Relaxed structures from a DFT study of interstitial O near the interface of Hf0.5Zr0.5O2/SiO2 on Si(001)

They can include metastable forms and reference structures, such as a clean host or a free molecule. Learned potentials proposed many of the starting structures, and made any amorphous part.

A periodic cell (H4Hf17O131Si122Zr16, charge -2), relaxed in HSE06:
290
Lattice="10.8885 0 0 0 10.8885 0 1.0861 -0.355 38.0228" pbc="T T T"
O 2.881 2.685 0.177
O 8.348 8.075 0.229
Si 4.051 3.817 0.31
Si 9.484 9.236 0.274
Si 1.615 1.695 0.441
Si 2.027 7.031 0.374
Si 7.221 6.944 0.517
Si 4.134 9.364 0.467
Si 7.523 1.767 0.59
Si 9.196 3.54 0.649
Si 0.268 8.119 1.561
Si 2.849 0.023 1.656
Si 8.502 -0.017 1.73
Si 5.693 2.749 1.686
Si 3.04 5.433 1.727
Si 8.324 5.354 1.827
Si 5.661 8.161 1.782
Si 0.126 2.725 1.882
Si 4.298 1.345 3.017
Si 9.813 6.761 3.022
Si 1.554 9.493 3.033
Si 1.588 4.123 3.096
Si 7.066 9.536 3.081
Si 9.807 1.251 3.217
Si 6.95 4.067 3.194
Si 4.36 6.762 3.152
Si 5.661 -0.011 4.42
Si 2.957 2.709 4.415
Si 8.436 8.129 4.405
Si 2.94 8.15 4.421
Si 8.38 2.665 4.47
Si 0.242 5.453 4.469
Si 0.281 10.799 4.528
Si 5.664 5.43 4.566
Si 1.637 1.335 5.826
Si 7.018 1.32 5.821
Si 4.282 4.045 5.848
Si 9.767 4.049 5.809
Si 1.598 6.804 5.821
Si 7.084 6.795 5.838
Si 4.318 9.502 5.802
Si 9.767 9.457 5.837
Si 2.988 -0.017 7.199
Si 8.397 -0.047 7.162
Si 0.25 2.692 7.178
Si 5.678 2.689 7.178
Si 2.942 5.436 7.184
Si 8.419 5.401 7.197
Si 0.237 8.117 7.206
Si 5.697 8.151 7.183
Si 9.757 1.317 8.525
Si 1.598 4.075 8.549
Si 4.336 6.767 8.545
Si 1.614 9.482 8.537
Si 4.362 1.342 8.568
Si 7.044 4.026 8.553
Si 9.766 6.758 8.571
Si 7.066 9.501 8.561
Si 11.104 -0.067 9.87
Si 5.735 -0.013 9.925
Si 8.393 2.649 9.924
Si 3.018 2.754 9.889
Si 5.692 5.389 9.911
Si 11.12 5.409 9.929
Si 2.996 8.149 9.909
Si 8.393 8.108 9.935
Si 1.627 1.334 11.104
Si 9.725 4.043 11.263
Si 1.628 6.772 11.251
Si 7.002 6.757 11.3
Si 4.417 9.489 11.263
Si 9.748 9.479 11.298
Si 7.069 1.301 11.378
Si 4.356 4.086 11.355
Si 3.035 0.056 12.457
Si 11.156 2.624 12.463
Si 11.178 8.148 12.608
Si 8.353 5.393 12.66
Si 3.053 5.561 12.674
Si 5.639 8.053 12.721
Si 5.721 2.694 12.751
Si 8.371 10.735 12.765
Si 1.659 4.006 13.731
Si 1.774 9.548 13.799
Si 9.915 1.213 13.896
Si 9.81 6.75 13.928
Si 4.344 1.262 14.024
Si 7.117 3.992 14.163
Si 4.442 6.702 14.238
Si 7.032 9.301 14.204
Si 11.019 5.111 15.055
Si 0.693 0.175 15.171
Si 2.735 2.542 15.187
Si 8.894 2.798 15.201
Si 3.376 8.642 15.23
Si 5.159 10.294 15.265
Si 8.359 7.7 15.52
O 9.949 3.993 15.649
O 1.648 1.413 15.66
H 0.884 5.784 16.134
O 7.494 6.443 16.087
Si 6.582 5.099 16.194
O 3.148 3.379 16.532
O 8.508 1.971 16.578
O 11.286 10.259 16.564
O 2.584 8.676 16.727
H 5.442 10.725 16.665
O 9.12 8.228 16.886
O 5.238 5.605 16.967
O 7.175 3.999 17.263
Si 1.412 9.454 17.553
Si 8.043 2.794 17.906
Si 2.579 3.665 18.026
O 1.012 4.067 17.994
O 10.091 6.016 17.978
Si 9.914 7.617 18.165
O 11.346 8.369 18.314
Si 4.854 5.69 18.532
O 9.353 3.479 18.587
O 2.098 10.507 18.591
Si 10.527 4.6 18.655
O 3.421 4.907 18.669
O 2.727 2.264 18.827
O 7.289 1.783 18.947
O 4.986 7.219 19.12
O 5.948 4.831 19.368
Si 2.067 0.959 19.526
O 9.019 7.834 19.526
O 11.389 1.294 19.825
O 6.533 10.142 19.87
Si 7.374 0.64 20.154
O 10.756 4.879 20.224
O 9.001 0.402 20.314
Hf 5.824 8.333 20.549
O 2.825 0.708 20.915
Si 6.359 4.851 20.912
Si 10.299 1.082 20.979
Si 9.057 8.009 21.137
O 7.818 4.298 21.238
O 6.313 6.413 21.401
O 6.949 1.219 21.6
O 5.217 3.988 21.675
O 3.368 5.859 21.696
O 7.58 8.452 21.72
O 10.175 8.947 21.686
Zr 9.731 4.516 21.816
O 10.032 2.464 21.857
O 4.307 8.348 21.881
O 9.205 6.593 21.971
O 1.653 7.88 22.006
O 10.902 0.302 22.279
O 2.734 3.272 22.284
Si 3.834 4.433 22.328
Si 3.087 7.316 22.331
O 4.901 -0.113 22.723
Hf 3.166 1.089 22.81
Zr 11.541 9.284 23.08
O 11.248 4.876 23.186
Zr 7.49 6.722 23.263
O 2.495 10.057 23.373
Hf 6.418 1.004 23.494
O 4.827 2.226 23.745
O 1.512 1.849 23.777
Hf 10.386 1.596 23.895
O 8.812 4.95 23.945
O 6.419 5.105 23.859
O 8.349 2.1 23.988
O 3.737 4.735 23.955
O 3.322 7.329 23.999
O 5.855 7.668 24.092
Zr 4.465 9.325 24.055
Hf 1.779 3.856 24.224
O 11.436 7.876 24.61
O 10.565 -0.192 24.747
Zr 10.365 6.083 24.753
O 8.662 7.499 24.774
O 6.289 10.23 24.775
Zr 7.484 3.694 25.022
Hf 5.011 6.029 25.028
O 3.7 0.463 25.166
O 10.922 3.13 25.292
O 1.32 5.561 25.502
O 6.539 1.737 25.588
Zr 4.506 2.319 25.828
O 2.637 3.083 25.969
O 5.57 4.136 25.989
Hf 2.114 7.404 25.979
O 3.664 8.859 25.985
O 6.649 6.362 26.395
O 3.708 6.14 26.538
O 8.582 9.804 26.549
O 9.71 6.062 26.634
Zr 6.793 -0.158 26.702
Hf 8.25 7.643 26.782
Hf 10.498 10.501 26.78
O 1.416 0.831 26.914
O 7.942 3.796 26.95
O 1.221 9.168 26.875
Zr 3 10.53 26.907
O 9.898 1.516 27.109
Hf 0.869 2.77 27.172
O 4.705 0.905 27.421
O 6.447 8.907 27.582
Zr 6.446 4.959 27.919
O 1.847 6.944 28.061
O 9.914 7.968 28.076
O 7.25 1.151 28.214
O 10.332 3.971 28.251
Hf 8.818 2.551 28.421
O 2.176 3.839 28.38
O 4.869 3.646 28.455
Zr 3.282 5.55 28.508
O 7.972 6.207 28.603
Hf 9.9 5.92 28.775
O 5.145 6.448 28.886
O 2.748 9.726 28.906
O 10.588 10.376 28.9
Zr 11.669 8.56 29.001
Zr 5.571 1.873 29.242
O 0.888 1.914 29.443
Hf 5.731 8.39 29.41
O 7.242 3.486 29.467
O 5.36 10.51 29.741
O 3.689 1.529 29.955
Hf 2.341 3.014 30.245
O 11.026 6.981 30.165
O 9.213 1.9 30.315
O 2.892 5.146 30.423
O 7.328 8.267 30.429
Zr 10.85 0.528 30.616
Hf 3.541 10.384 30.564
O 9.513 4.669 30.845
O 0.897 9.393 30.931
O 4.383 8.503 30.95
O 5.821 2.516 31.33
Zr 7.887 3.268 31.451
O 1.937 0.872 31.686
O 1.05 3.73 31.711
Si 10.566 4.522 32.044
Si 7.691 8.462 31.984
O 3.494 3.418 32.128
O 7.072 4.963 32.179
O 9.157 7.913 32.234
Hf 11.145 7.897 32.179
O 9.868 0.139 32.347
O 2.383 7.247 32.325
O 7.45 10.004 32.384
Zr 2.498 5.218 32.515
Si 4.807 2.628 32.597
O 7.814 1.754 32.718
O 11.214 5.852 32.678
O 6.515 7.638 32.835
O 3.21 9.871 32.772
Si 8.403 0.287 32.997
O 4.231 1.163 33.003
O 4.745 6 33.036
Hf 4.055 7.989 32.999
Si 2.732 0.502 33.069
O 9.819 3.61 33.191
Si 6.388 5.991 33.182
O 5.409 3.335 33.943
O 11.171 8.718 34.001
O 1.921 0.796 34.403
O 2.446 5.252 34.48
O 8.264 0.095 34.622
O 7.196 5.883 34.6
Si 10.011 3.453 34.837
O 3.426 7.667 34.88
O 11.529 2.895 35.213
O 9.27 7.468 35.347
O 8.822 2.514 35.361
O 9.634 4.917 35.401
Si 10.764 8.147 35.44
O 3.492 2.536 35.452
Si 5.116 2.801 35.467
Si 2.468 6.501 35.505
Si 7.83 1.261 35.649
O 6.221 1.592 35.603
Si 1.968 1.946 35.552
Si 8.489 6.071 35.575
O 11.847 7.008 35.81
O 5.446 3.785 36.729
O 10.812 9.212 36.701
O 1.895 1.239 37.011
O 2.901 5.929 36.968
O 7.87 6.004 37.076
O 8.165 0.798 37.152
H 10.756 3.606 37.34
H 5.873 9.587 37.285
O 4.14 7.881 38.003

A periodic cell (H4Hf17O131Si122Zr16, charge -2), relaxed in HSE06:
290
Lattice="10.8885 0 0 0 10.8885 0 1.0861 -0.355 38.0228" pbc="T T T"
O 2.883 2.676 0.179
O 8.349 8.067 0.23
Si 4.052 3.809 0.311
Si 9.485 9.227 0.276
Si 1.617 1.687 0.442
Si 2.029 7.022 0.375
Si 7.222 6.936 0.519
Si 4.135 9.356 0.468
Si 7.525 1.758 0.591
Si 9.198 3.531 0.651
Si 0.269 8.11 1.562
Si 2.85 0.014 1.658
Si 5.695 2.74 1.687
Si 3.041 5.425 1.729
Si 8.504 10.863 1.731
Si 8.326 5.346 1.829
Si 5.662 8.152 1.783
Si 0.128 2.716 1.884
Si 4.3 1.337 3.018
Si 9.814 6.752 3.024
Si 1.555 9.485 3.035
Si 1.59 4.115 3.098
Si 7.067 9.528 3.083
Si 9.809 1.242 3.218
Si 6.952 4.059 3.195
Si 4.362 6.753 3.154
Si 5.662 -0.019 4.422
Si 2.959 2.7 4.416
Si 2.941 8.142 4.422
Si 8.438 8.12 4.406
Si 8.382 2.656 4.471
Si 0.244 5.445 4.471
Si 0.283 10.791 4.529
Si 5.665 5.422 4.567
Si 1.638 1.327 5.827
Si 7.019 1.311 5.822
Si 4.284 4.036 5.85
Si 9.768 4.041 5.81
Si 1.6 6.795 5.822
Si 7.085 6.786 5.84
Si 9.769 9.449 5.838
Si 4.32 9.493 5.804
Si 8.399 -0.056 7.164
Si 2.99 -0.026 7.201
Si 0.251 2.683 7.179
Si 5.679 2.68 7.179
Si 2.943 5.427 7.186
Si 8.42 5.392 7.198
Si 0.238 8.108 7.207
Si 5.698 8.142 7.184
Si 9.759 1.308 8.526
Si 4.338 6.758 8.547
Si 1.616 9.473 8.539
Si 4.363 1.333 8.569
Si 7.046 4.017 8.554
Si 1.6 4.066 8.55
Si 9.768 6.749 8.572
Si 7.068 9.492 8.563
Si 11.105 -0.076 9.872
Si 5.736 -0.022 9.927
Si 8.394 2.64 9.925
Si 3.019 2.745 9.89
Si 5.693 5.38 9.913
Si 11.122 5.4 9.93
Si 2.998 8.14 9.91
Si 8.395 8.099 9.937
Si 1.629 1.325 11.105
Si 9.726 4.034 11.264
Si 7.003 6.748 11.301
Si 1.629 6.763 11.252
Si 4.418 9.48 11.264
Si 9.749 9.471 11.299
Si 7.071 1.292 11.379
Si 4.357 4.077 11.356
Si 3.037 0.047 12.458
Si 11.157 2.615 12.464
Si 11.179 8.139 12.609
Si 8.355 5.384 12.661
Si 3.054 5.552 12.675
Si 5.64 8.044 12.722
Si 5.722 2.685 12.753
Si 8.373 10.726 12.766
Si 1.66 3.997 13.733
Si 1.776 9.539 13.8
Si 9.916 1.204 13.897
Si 9.811 6.741 13.929
Si 4.345 1.253 14.025
Si 7.118 3.983 14.164
Si 4.443 6.693 14.239
Si 7.033 9.292 14.205
Si 11.02 5.102 15.056
Si 0.694 0.166 15.173
Si 2.736 2.533 15.188
Si 8.895 2.789 15.203
Si 3.377 8.633 15.232
Si 5.16 10.285 15.266
Si 8.36 7.692 15.521
O 9.95 3.984 15.65
O 1.649 1.404 15.662
H 0.885 5.775 16.135
O 7.494 6.435 16.087
Si 6.584 5.09 16.195
O 3.149 3.369 16.533
O 8.509 1.962 16.579
O 11.287 10.25 16.566
O 2.585 8.667 16.728
H 5.443 10.717 16.666
O 9.121 8.22 16.886
O 5.239 5.595 16.967
O 7.179 3.992 17.264
Si 1.413 9.445 17.554
Si 8.045 2.785 17.908
Si 2.581 3.656 18.027
O 1.013 4.058 17.994
O 10.092 6.007 17.979
Si 9.915 7.608 18.166
O 11.347 8.36 18.315
Si 4.855 5.681 18.533
O 9.355 3.47 18.588
O 2.099 10.499 18.592
Si 10.528 4.591 18.656
O 3.422 4.899 18.67
O 2.729 2.255 18.828
O 7.29 1.775 18.947
O 4.987 7.21 19.12
O 5.949 4.822 19.368
Si 2.068 0.951 19.526
O 9.02 7.825 19.527
O 11.389 1.286 19.825
O 6.534 10.134 19.87
Si 7.375 0.632 20.154
O 10.758 4.87 20.224
O 9.002 0.394 20.314
Hf 5.825 8.324 20.549
O 2.825 0.699 20.916
Si 6.36 4.843 20.912
Si 10.3 1.074 20.978
Si 9.058 8.001 21.137
O 7.819 4.29 21.238
O 6.314 6.405 21.401
O 6.95 1.211 21.6
O 5.217 3.98 21.675
O 3.369 5.851 21.695
O 7.58 8.443 21.72
O 10.176 8.939 21.686
Zr 9.732 4.508 21.816
O 10.033 2.455 21.857
O 4.309 8.339 21.881
O 9.206 6.585 21.971
O 1.654 7.872 22.006
O 10.902 0.294 22.279
O 2.735 3.263 22.284
Si 3.835 4.425 22.327
Si 3.087 7.308 22.331
O 4.902 -0.121 22.723
Hf 3.167 1.081 22.81
Zr 11.542 9.276 23.079
O 11.25 4.868 23.186
Zr 7.49 6.713 23.262
O 2.496 10.049 23.374
Hf 6.419 0.996 23.495
O 4.829 2.218 23.746
O 1.513 1.84 23.778
Hf 10.387 1.588 23.894
O 8.813 4.942 23.945
O 6.42 5.097 23.859
O 8.349 2.092 23.988
O 3.738 4.727 23.955
O 3.323 7.321 23.999
O 5.856 7.66 24.092
Zr 4.466 9.316 24.055
Hf 1.781 3.848 24.223
O 11.437 7.868 24.61
O 10.566 -0.2 24.748
Zr 10.367 6.075 24.753
O 8.663 7.491 24.774
O 6.29 10.221 24.775
Zr 7.485 3.686 25.022
Hf 5.011 6.021 25.027
O 3.7 0.456 25.167
O 10.922 3.122 25.292
O 1.321 5.553 25.502
O 6.54 1.729 25.588
Zr 4.507 2.31 25.828
O 2.638 3.075 25.969
O 5.571 4.128 25.988
Hf 2.115 7.396 25.978
O 3.666 8.851 25.985
O 6.65 6.354 26.396
O 3.708 6.132 26.538
O 8.583 9.795 26.55
O 9.711 6.053 26.634
Zr 6.793 -0.166 26.702
Hf 8.251 7.635 26.782
Hf 10.499 10.493 26.78
O 1.417 0.823 26.915
O 7.943 3.788 26.95
O 1.221 9.16 26.875
Zr 3.001 10.521 26.906
O 9.899 1.508 27.11
Hf 0.869 2.762 27.171
O 4.706 0.895 27.421
O 6.448 8.898 27.583
Zr 6.446 4.95 27.918
O 1.848 6.936 28.061
O 9.914 7.96 28.077
O 7.251 1.142 28.215
O 10.333 3.962 28.251
Hf 8.818 2.543 28.421
O 2.177 3.83 28.38
O 4.87 3.635 28.452
Zr 3.282 5.542 28.508
O 7.973 6.197 28.603
Hf 9.901 5.912 28.774
O 5.146 6.439 28.886
O 2.749 9.718 28.906
O 10.589 10.367 28.9
Zr 11.669 8.552 29.001
Zr 5.572 1.864 29.242
O 0.888 1.906 29.445
Hf 5.731 8.381 29.41
O 7.243 3.477 29.468
O 5.361 10.501 29.742
O 3.69 1.52 29.956
Hf 2.342 3.006 30.245
O 11.027 6.972 30.165
O 9.213 1.892 30.316
O 2.894 5.136 30.423
O 7.328 8.258 30.43
Zr 10.851 0.519 30.617
Hf 3.542 10.375 30.565
O 9.514 4.66 30.847
O 0.897 9.385 30.931
O 4.383 8.494 30.951
O 5.821 2.508 31.331
Zr 7.888 3.259 31.451
O 1.939 0.863 31.688
O 1.051 3.722 31.712
Si 10.567 4.513 32.045
Si 7.692 8.453 31.985
O 3.495 3.41 32.129
O 7.073 4.955 32.181
O 9.157 7.905 32.235
Hf 11.145 7.888 32.179
O 9.869 0.13 32.348
O 2.385 7.239 32.325
O 7.451 9.995 32.386
Zr 2.5 5.21 32.516
Si 4.808 2.62 32.598
O 7.815 1.746 32.719
O 11.214 5.843 32.679
O 6.516 7.629 32.836
O 3.211 9.863 32.772
Si 8.405 0.279 32.998
O 4.233 1.154 33.005
O 4.746 5.991 33.037
Hf 4.056 7.98 33
Si 2.734 0.493 33.07
O 9.821 3.602 33.192
Si 6.389 5.982 33.183
O 5.41 3.326 33.944
O 11.172 8.709 34.001
O 1.922 0.787 34.404
O 2.447 5.244 34.481
O 8.265 0.086 34.623
O 7.197 5.874 34.602
Si 10.013 3.445 34.839
O 3.426 7.658 34.88
O 11.531 2.886 35.214
O 9.271 7.46 35.348
O 8.824 2.506 35.362
O 9.636 4.909 35.403
Si 10.764 8.138 35.441
O 3.494 2.528 35.453
Si 5.117 2.793 35.469
Si 2.469 6.493 35.506
O 6.222 1.584 35.604
Si 1.97 1.937 35.554
Si 8.491 6.063 35.576
Si 7.832 1.252 35.651
O 11.848 7 35.811
O 5.447 3.777 36.731
O 10.813 9.203 36.702
O 1.896 1.23 37.013
O 2.902 5.92 36.969
O 7.872 5.996 37.077
O 8.167 0.789 37.153
H 10.758 3.598 37.341
H 5.874 9.579 37.286
O 4.142 7.872 38.004

A periodic cell (H4Hf17O131Si122Zr16, charge +1, net moment 1 μB), relaxed in HSE06:
290
Lattice="10.8885 0 0 0 10.8885 0 1.0861 -0.355 38.0228" pbc="T T T"
O 2.827 2.757 0.188
O 8.295 8.146 0.237
Si 9.445 9.289 0.246
Si 4.011 3.872 0.276
Si 1.572 1.748 0.413
Si 1.99 7.073 0.358
Si 4.083 9.421 0.407
Si 7.186 6.991 0.485
Si 7.492 1.824 0.559
Si 9.159 3.603 0.601
Si 0.224 8.169 1.541
Si 2.809 0.079 1.62
Si 8.465 0.046 1.708
Si 5.654 2.805 1.656
Si 3.009 5.488 1.718
Si 5.61 8.22 1.73
Si 0.075 2.787 1.849
Si 8.291 5.407 1.8
Si 4.245 1.41 2.966
Si 1.534 4.187 3.049
Si 9.762 6.824 2.982
Si 1.501 9.561 2.987
Si 7.008 9.604 3.021
Si 6.898 4.135 3.15
Si 4.317 6.837 3.113
Si 9.754 1.323 3.183
Si 5.604 0.058 4.37
Si 8.32 2.738 4.434
Si 2.899 2.771 4.367
Si 0.187 5.517 4.43
Si 2.884 8.222 4.379
Si 8.375 8.201 4.351
Si 0.226 -0.023 4.487
Si 5.615 5.5 4.527
Si 4.253 9.582 5.742
Si 1.571 1.409 5.768
Si 6.946 1.396 5.763
Si 4.216 4.117 5.784
Si 9.702 4.128 5.757
Si 1.537 6.876 5.764
Si 7.024 6.882 5.779
Si 9.699 9.529 5.776
Si 8.322 0.029 7.098
Si 2.914 0.056 7.142
Si 5.6 2.766 7.122
Si 11.069 2.765 7.119
Si 2.876 5.505 7.127
Si 8.361 5.5 7.138
Si 5.625 8.23 7.123
Si 11.056 8.19 7.147
Si 9.672 1.4 8.445
Si 4.269 1.42 8.5
Si 6.958 4.145 8.452
Si 1.523 4.153 8.478
Si 9.71 6.843 8.522
Si 4.255 6.852 8.472
Si 1.528 9.567 8.468
Si 6.986 9.583 8.486
Si 11.006 0.012 9.8
Si 5.645 0.067 9.845
Si 2.913 2.824 9.828
Si 8.313 2.784 9.797
Si 5.611 5.49 9.842
Si 2.898 8.219 9.835
Si 11.064 5.481 9.882
Si 8.326 8.21 9.862
Si 1.504 1.412 11.038
Si 6.967 1.469 11.199
Si 9.647 4.119 11.182
Si 6.959 6.842 11.206
Si 1.538 6.87 11.214
Si 4.3 9.569 11.164
Si 9.654 9.581 11.238
Si 4.268 4.165 11.252
Si 2.893 0.109 12.367
Si 11.021 2.678 12.429
Si 8.275 0.099 12.573
Si 5.625 2.79 12.63
Si 8.302 5.48 12.577
Si 2.928 5.569 12.608
Si 5.627 8.21 12.589
Si 11.045 8.212 12.58
Si 1.498 4.071 13.692
Si 1.621 9.627 13.733
Si 9.746 1.336 13.913
Si 4.178 1.385 13.856
Si 9.719 6.802 13.932
Si 6.98 4.137 14.025
Si 6.833 9.733 13.959
Si 4.245 6.954 14.051
Si 2.56 2.547 15.059
Si 10.917 5.178 15.065
O 7.897 9.19 15.093
Si 0.516 0.184 15.185
Si 8.697 2.97 15.197
Si 3.251 8.815 15.201
Si 4.981 10.517 15.167
Si 5.853 5.791 15.332
O 1.496 1.425 15.582
O 9.802 4.101 15.649
Si 8.371 7.736 15.614
O 7.052 6.811 15.736
H 0.806 5.799 16.156
O 3.069 3.299 16.398
H 5.367 0.049 16.542
O 8.186 2.187 16.527
O 11.213 10.239 16.585
O 5.158 5.407 16.745
O 2.5 8.675 16.671
O 8.992 7.915 17.089
Si 1.311 9.365 17.562
O 6.552 3.573 17.918
Si 7.909 2.699 18.043
Si 2.653 3.335 17.966
O 1.135 3.914 18.109
O 10.184 5.849 18.096
Si 5.37 4.644 18.152
Si 9.909 7.419 18.321
O 11.305 8.227 18.272
O 9.295 3.422 18.511
O 2.744 1.853 18.569
O 3.889 4.165 18.625
Si 10.588 4.409 18.718
O 2.001 10.258 18.71
O 7.485 1.496 19.004
O 5.964 5.57 19.334
Si 2.12 0.75 19.556
O 9.117 7.672 19.725
O 0.626 1.273 19.934
O 6.721 10.062 20.017
Si 7.583 0.535 20.294
O 10.793 4.626 20.29
O 9.184 0.258 20.457
O 2.992 0.58 20.893
Si 6.408 5.198 20.854
Si 10.442 1.02 21.096
O 7.86 4.56 21.117
Si 9.254 7.97 21.314
Hf 6.04 8.794 21.349
O 5.315 4.163 21.488
O 6.397 6.666 21.552
O 7.132 1.191 21.687
O 3.29 5.757 21.732
O 10.403 8.959 21.664
O 10.058 2.387 21.946
Zr 9.745 4.444 21.889
O 4.192 8.229 21.948
O 7.897 8.549 22.089
O 2.889 3.144 22.211
O 9.389 6.575 22.174
O 1.596 7.696 22.205
Si 3.924 4.364 22.253
O 11.103 0.28 22.378
Si 3.059 7.185 22.435
O 5.475 10.245 22.633
Hf 3.168 1.047 22.811
O 11.31 4.778 23.212
Zr 0.743 9.23 23.186
O 2.639 9.969 23.323
Zr 7.607 6.628 23.405
Hf 6.62 0.847 23.581
O 4.919 1.913 23.612
O 1.627 1.824 23.783
O 3.873 4.582 23.91
O 6.491 5.006 23.89
Hf 10.472 1.545 23.994
O 8.879 4.859 24.006
O 8.442 1.973 24.062
O 3.376 7.197 24.106
O 5.906 7.6 24.124
Hf 1.877 3.827 24.244
Zr 4.476 9.195 24.186
O 11.503 7.826 24.732
Zr 10.453 6.023 24.796
O 10.663 10.629 24.801
O 8.75 7.442 24.858
O 6.264 10.158 24.956
O 3.735 0.325 25.14
Zr 7.532 3.607 25.095
Hf 5.06 5.914 25.057
O 11.028 3.057 25.322
O 1.41 5.476 25.517
O 6.596 1.681 25.581
Zr 4.559 2.191 25.776
O 2.731 3.009 25.97
O 5.608 4.015 26.003
Hf 2.175 7.314 26.082
O 3.723 8.767 26.091
O 6.725 6.263 26.392
O 3.783 6.036 26.585
O 8.647 9.747 26.597
O 9.814 5.991 26.675
Zr 6.856 10.632 26.826
O 1.483 0.773 26.936
Hf 8.325 7.573 26.858
O 1.292 9.116 26.945
Hf 10.556 10.437 26.851
O 8.007 3.742 26.992
Zr 3.046 10.468 26.978
O 9.957 1.461 27.132
Hf 0.948 2.71 27.224
O 4.726 0.897 27.414
O 6.545 8.798 27.637
Zr 6.517 4.921 27.965
O 1.917 6.869 28.123
O 9.984 7.911 28.116
O 7.289 1.135 28.25
O 10.408 3.911 28.279
O 2.26 3.758 28.407
Hf 8.894 2.498 28.468
O 4.925 3.665 28.535
Zr 3.375 5.464 28.571
O 8.045 6.165 28.618
Hf 9.978 5.854 28.826
O 5.222 6.399 28.929
O 10.631 10.323 28.941
O 2.788 9.695 28.96
Zr 0.841 8.507 29.058
Zr 5.617 1.881 29.269
O 0.924 1.856 29.45
O 7.308 3.452 29.491
Hf 5.79 8.328 29.466
O 5.415 10.456 29.71
O 3.751 1.495 29.978
O 11.084 6.928 30.208
Hf 2.365 2.95 30.289
O 9.263 1.863 30.359
O 2.909 5.088 30.46
O 7.395 8.211 30.465
Hf 3.624 10.355 30.595
Zr 10.893 0.477 30.665
O 9.557 4.652 30.831
O 4.436 8.472 30.987
O 0.911 9.354 30.975
O 5.855 2.496 31.339
Zr 7.928 3.24 31.487
O 1.979 0.849 31.69
O 1.066 3.681 31.741
Si 10.592 4.496 32.046
Si 7.728 8.414 32.027
O 3.509 3.37 32.155
O 7.091 4.937 32.177
Hf 11.173 7.854 32.215
O 2.412 7.209 32.347
O 9.186 7.855 32.294
O 9.894 0.109 32.385
O 7.481 9.959 32.407
Zr 2.523 5.18 32.547
Si 4.837 2.595 32.602
O 7.822 1.714 32.736
O 11.242 5.809 32.709
O 3.238 9.841 32.785
O 6.526 7.601 32.854
Si 8.421 0.251 33.019
O 4.274 1.123 33.009
Hf 4.078 7.955 33.031
Si 2.767 0.473 33.079
O 4.754 5.96 33.052
O 9.79 3.596 33.171
Si 6.398 5.953 33.185
O 5.432 3.323 33.938
O 11.206 8.712 34.015
O 1.938 0.782 34.398
O 2.442 5.231 34.513
O 8.26 0.073 34.645
O 7.205 5.847 34.602
Si 9.997 3.443 34.818
O 3.434 7.645 34.906
O 11.517 2.886 35.181
O 9.278 7.465 35.35
O 3.488 2.538 35.442
O 8.808 2.512 35.358
O 9.643 4.909 35.391
Si 10.769 8.147 35.441
Si 1.96 1.952 35.522
Si 5.11 2.802 35.455
Si 2.46 6.491 35.518
Si 7.815 1.258 35.639
O 6.205 1.591 35.618
Si 8.5 6.064 35.558
O 11.848 7.016 35.848
O 5.425 3.809 36.708
O 10.795 9.239 36.685
O 1.865 1.267 36.995
O 2.887 5.919 36.989
O 7.872 6.013 37.062
O 8.141 0.81 37.153
H 5.809 9.639 37.218
H 10.74 3.68 37.304
O 4.077 7.938 37.985
